PBEsol gives VZr2CN2 (P3m1) a basal-plane ρλ of 11.46 10⁻¹⁶ Ω m², a (ρλ)_c of 15.81 10⁻¹⁶ Ω m², an isotropic Poisson ratio (VRH) of 0.240, a vL (polycrystal) of 8.393 km/s, a transverse acoustic velocity vT in polycrystalline form of 4.909 km/s and a Debye temperature from elastic wave velocities of 731.1 K.
PBE predicts that Ti (#225) (under biaxial strain of +1.6% in the (111) plane) has a basal-plane ρλ of 5.573 10⁻¹⁶ Ω m², a (ρλ)_c of 6.027 10⁻¹⁶ Ω m², a strain-induced change in total energy of 5.913 meV atom⁻¹ and a mean in-plane stress (negative in compression) of 3.318 GPa.
r2SCAN predicts that bcc Li (under biaxial strain of -0.75% in the (111) plane) has a basal-plane ρλ of 9.574 10⁻¹⁶ Ω m², a (ρλ)_c of 9.658 10⁻¹⁶ Ω m², a strain-induced change in total energy of 0.154 meV atom⁻¹ and a mean in-plane stress (negative in compression) of -0.200 GPa.
PBEsol gives AlB2-type B2Ta a basal-plane ρλ of 5.777 10⁻¹⁶ Ω m² and a (ρλ)_c of 5.428 10⁻¹⁶ Ω m².
PBEsol gives B2 AlCo (under biaxial strain of -0.8% in the (001) plane) a basal-plane ρλ of 18.66 10⁻¹⁶ Ω m², a (ρλ)_c of 14.93 10⁻¹⁶ Ω m², a strain-induced change in total energy of 1.478 meV atom⁻¹ and a mean in-plane stress (negative in compression) of -2.566 GPa.
PBEsol predicts that AgTi2 (#139) has a basal-plane ρλ of 16.14 10⁻¹⁶ Ω m² and a (ρλ)_c of 9.899 10⁻¹⁶ Ω m².
r2SCAN predicts that AlCuPt2 (#119) has a basal-plane ρλ of 15.06 10⁻¹⁶ Ω m², a (ρλ)_c of 6.655 10⁻¹⁶ Ω m², an isotropic Poisson ratio (VRH) of 0.406, a vL (polycrystal) of 4.313 km/s, a transverse acoustic velocity vT in polycrystalline form of 1.716 km/s and a Debye temperature from elastic wave velocities of 240.1 K.
r2SCAN gives CY2 (#166) (under biaxial strain of -2% in the (0001) plane) a basal-plane ρλ of 15.40 10⁻¹⁶ Ω m², a (ρλ)_c of 41.23 10⁻¹⁶ Ω m², a strain-induced change in total energy of 11.09 meV atom⁻¹ and a mean in-plane stress (negative in compression) of -4.060 GPa.
PBEsol gives Cu2SbSn (#187) a basal-plane ρλ of 9.165 10⁻¹⁶ Ω m² and a (ρλ)_c of 11.52 10⁻¹⁶ Ω m².
PBEsol gives AgAl2Ti (#156) a basal-plane ρλ of 10.18 10⁻¹⁶ Ω m² and a (ρλ)_c of 14.67 10⁻¹⁶ Ω m².
PBE gives epsilon-H2Ti (#139) (at a pressure of 5 GPa) a basal-plane ρλ of 16.20 10⁻¹⁶ Ω m² and a (ρλ)_c of 14.12 10⁻¹⁶ Ω m².
r2SCAN gives face-centered cubic Ag (under biaxial strain of +1.5% in the (001) plane) a basal-plane ρλ of 8.509 10⁻¹⁶ Ω m², a (ρλ)_c of 8.577 10⁻¹⁶ Ω m², a strain-induced change in total energy of 1.781 meV atom⁻¹ and a mean in-plane stress (negative in compression) of 1.113 GPa.
PBEsol predicts that Al3CoCu (#156) has a basal-plane ρλ of 12.93 10⁻¹⁶ Ω m², a (ρλ)_c of 24.16 10⁻¹⁶ Ω m², an isotropic Poisson ratio (VRH) of 0.230, a vL (polycrystal) of 7.168 km/s, a transverse acoustic velocity vT in polycrystalline form of 4.243 km/s and a Debye temperature from elastic wave velocities of 583.1 K.
r2SCAN gives B2 AuZn (+0.5% [111] uniaxial strain) a basal-plane ρλ of 8.186 10⁻¹⁶ Ω m² and a (ρλ)_c of 8.037 10⁻¹⁶ Ω m².
PBEsol predicts that tetragonal LaC2 (I4/mmm) (+2% biaxial strain in the (001) plane, other dimensions held) has a basal-plane ρλ of 14.76 10⁻¹⁶ Ω m², a (ρλ)_c of 9.429 10⁻¹⁶ Ω m², a strain-induced change in total energy of 8.995 meV atom⁻¹ and a mean in-plane stress (negative in compression) of 4.131 GPa.
PBEsol gives CsCl-type AgMg (+4.5% biaxial strain in (001), no Poisson relaxation) a basal-plane ρλ of 9.528 10⁻¹⁶ Ω m², a (ρλ)_c of 9.497 10⁻¹⁶ Ω m², a strain-induced change in total energy of 30.76 meV atom⁻¹ and a mean in-plane stress (negative in compression) of 5.676 GPa.